DFT results

Al$_{2}$AsO$_{8}$P (space group I$\bar{4}$), neutral O vacancy (site 4 of 4), 24-site supercell, all Δμ = 0 relative to the elemental phases / AM05 (remark: doubtful: it includes the strain energy of another functional's geometry) / formation energy: 2.73 eV
CsGaS$_{2}$-mC16 (space group C2/c), neutral S vacancy, 32-site supercell, all Δμ = 0 relative to the elemental phases / DFT-LDA (remark: doubtful: it includes the strain energy of another functional's geometry) / formation energy: 2.69 eV
ferroelectric orthorhombic zirconium(IV) oxide, neutral O vacancy (4-fold site), 24-atom simulation cell, Zr-rich chemical potentials / GGA-PBEsol / formation energy: 0.70 eV
NbSi$_{8}$TaTi$_{2}$ (space group Cm), neutral Si vacancy (site 3 of 6), 24-site supercell, all Δμ = 0 relative to the elemental phases / GGA-PBEsol / formation energy: 0.67 eV